First-principles data

formula, space group, case, observed, functional, remark, result
zirconium aluminum gallium phosphide (Zr6AlGaP), "P-6, #174", -, -, N12, -, density of states within about 0.4 eV of the Fermi energy 0.978 states/eV per atom; mixing enthalpy with respect to P-62m Zr6Al2P and P-62m Zr6Ga2P 0.488 meV per atom
HfMoN, P4/nmm, -, -, HISS, -, density of states within about 0.4 eV of the Fermi energy 0.276 states/eV per atom
iron dinitride, "Pnnm, #58", "point defect Ni_Fe, 1-in-8 replacement", -, GGA-PBEsol, -, density of states within about 0.4 eV of the Fermi energy 0.645 states/eV per atom
hafnium titanium nickel silicide (HfTi2Ni2Si3), "Pm, #6", "point defect v_Ni⁰ (3-fold site), 32 atoms/cell", -, HSE, -, density of states within about 0.4 eV of the Fermi energy 0.546 states/eV per atom
titanium vanadium germanide (TiVGe), "P4/nmm, #129", "point defect Si_Ge, 1-in-8 replacement", -, r²SCAN, -, density of states within about 0.4 eV of the Fermi energy 0.566 states/eV per atom
tantalum chromium carbide (Ta4Cr2C3), "P3m1, #156", "point defect W_Ta (site 4 of 4), 1-in-16 replacement", -, AM05, -, density of states within about 0.4 eV of the Fermi energy 0.451 states/eV per atom
Cr-Rh compound CrRh5, "Amm2, #38", -, -, r²SCAN, -, density of states within about 0.4 eV of the Fermi energy 1.142 states/eV per atom
fcc rhodium, -, "point defect Sn_Rh, 1-in-27 replacement", -, LAK, -, density of states within about 0.4 eV of the Fermi energy 1.360 states/eV per atom
NbCa5N4F2, "Amm2, #38", -, -, HSE, -, density of states within about 0.4 eV of the Fermi energy 0.181 states/eV per atom
Co-Al compound CoAl5, "I4/mcm, #140", "point defect Cu_Co, 1-in-4 replacement", -, DFT-LDA, -, density of states within about 0.4 eV of the Fermi energy 0.326 states/eV per atom
platinum nickel selenide (Pt3NiSe8), "R-3m, #166", -, -, rVV10, -, density of states within about 0.4 eV of the Fermi energy 0.288 states/eV per atom
Hf-Zr-Zn compound HfZr2Zn3, "P4/mmm, #123", "point defect O_i⁰, 24 atoms/cell", -, GGA-PBEsol, -, density of states within about 0.4 eV of the Fermi energy 0.475 states/eV per atom
MnCu4ZnAl2, P4/mmm, "Hg substituting for Al (next to 8 Cu and 4 Mn), 1 in 8", -, GGA-PBEsol, -, density of states within about 0.4 eV of the Fermi energy 0.386 states/eV per atom; spin polarisation in the vicinity of the Fermi level -23.82 %; total magnetic moment per cell 13.09 μ_B; largest on-site spin moment 3.286 μ_B
Y-Co-Al compound Y3Co2Al9, "Immm, #71", -, -, r²SCAN, -, density of states within about 0.4 eV of the Fermi energy 0.390 states/eV per atom
L12 Ni3Fe, Pm-3m, -, "ordered moment = 3 μB (for Fe, ordered alloy, approximate value, neutron scattering)", HISS, -, density of states within about 0.4 eV of the Fermi energy 0.158 states/eV per atom; spin polarisation in the vicinity of the Fermi level 28.86 %; largest on-site spin moment 3.621 μ_B
Ba-Au-Cu compound BaAuCu, "P-6m2, #187", "point defect Ni_Au, 1-in-8 replacement", -, HISS, doubtful, density of states within about 0.4 eV of the Fermi energy 0.308 states/eV per atom
Pt2TiSe3Te3, "P3m1, #156", "point defect I_Te (site 1 of 3), 1-in-12 replacement", -, vdW-DF-cx, -, density of states within about 0.4 eV of the Fermi energy 0.513 states/eV per atom; spin polarisation in the vicinity of the Fermi level 22.33 %; total magnetic moment per cell 1.354 μ_B
Zr-Rh-Sn compound Zr6RhSn, "Pm-3, #200", -, -, GGA-PBEsol, -, density of states within about 0.4 eV of the Fermi energy 1.104 states/eV per atom
Mg-Pt-Sn compound MgPt6Sn, "P4/mmm, #123", "point defect Pt_Sn⁰, 32 atoms/cell", -, GGA-PBEsol, -, density of states within about 0.4 eV of the Fermi energy 0.799 states/eV per atom
Sc2CuAl, P4/mmm, -, -, HSE, -, density of states within about 0.4 eV of the Fermi energy 0.488 states/eV per atom; G_VRH 53.01 GPa; VRH Young's modulus 131.6 GPa; elastic stiffness constant C11 133.4 GPa; elastic stiffness constant C12 51.51 GPa; elastic stiffness constant C13 67.62 GPa
6R-tantalum disulfide, "R3m, #160", "point defect C_S (site 3 of 4), 1-in-16 replacement", -, rVV10, -, density of states within about 0.4 eV of the Fermi energy 0.431 states/eV per atom
HfNbV2C4, R3m, "B substituting for C (site 8 of 8), 4.17% B", -, rev-vdW-DF2, -, density of states within about 0.4 eV of the Fermi energy 0.417 states/eV per atom
sodium cobalt sulfide (Na2CoS2), "Ibam, #72", -, -, SCAN+rVV10, -, density of states within about 0.4 eV of the Fermi energy 0.185 states/eV per atom; spin polarisation in the vicinity of the Fermi level -40.57 %; largest on-site spin moment 2.349 μ_B
Au-Cu-Sn compound Au6CuSn12, "R-3, #148", -, -, optB86b-vdW, doubtful, density of states within about 0.4 eV of the Fermi energy 0.406 states/eV per atom
Sc6Te3SeS2, "C2/m, #12", "point defect v_Te⁰ (site 1 of 2), 36 atoms/cell", -, HSE, -, density of states within about 0.4 eV of the Fermi energy 0.381 states/eV per atom
Ti-Ir-Co compound TiIrCo4, "F-43m, #216", -, -, r²SCAN, doubtful, density of states within about 0.4 eV of the Fermi energy 0.965 states/eV per atom; spin polarisation in the vicinity of the Fermi level -48.39 %; G_VRH 95.72 GPa; VRH Young's modulus 251.7 GPa; elastic stiffness constant C11 344.3 GPa; elastic stiffness constant C12 167.2 GPa
Zr2InN, P63/mmc, -, -, LDA+SOC, -, density of states within about 0.4 eV of the Fermi energy 0.415 states/eV per atom
dinickel boride, "Pnma, #62", -, -, DFT-LDA, -, density of states within about 0.4 eV of the Fermi energy 0.584 states/eV per atom
Al2NP, "P-4m2, #115", "point defect Ge_N, 1-in-8 replacement", -, SCAN+rVV10, -, density of states within about 0.4 eV of the Fermi energy 0.094 states/eV per atom
zirconium monosulfide, "P4/nmm, #129", "point defect Ti_Zr, 1-in-16 replacement", -, OFR2, -, density of states within about 0.4 eV of the Fermi energy 0.618 states/eV per atom
Ni3AuSb8, R-3, "neutral Ni-on-Sb antisite (next to 3 Ni and 1 Sb), 48-atom cell", -, AM05, -, density of states within about 0.4 eV of the Fermi energy 0.471 states/eV per atom
La-Zr compound La7Zr, "Fm-3m, #225", "point defect Lu_La (next to 12 La), 1-in-28 replacement", -, DFT-LDA, -, density of states within about 0.4 eV of the Fermi energy 1.628 states/eV per atom